Computed values

## GaSb2Te (P4/mmm)
r2SCAN+rVV10 results
bulk elastic modulus: 58 GPa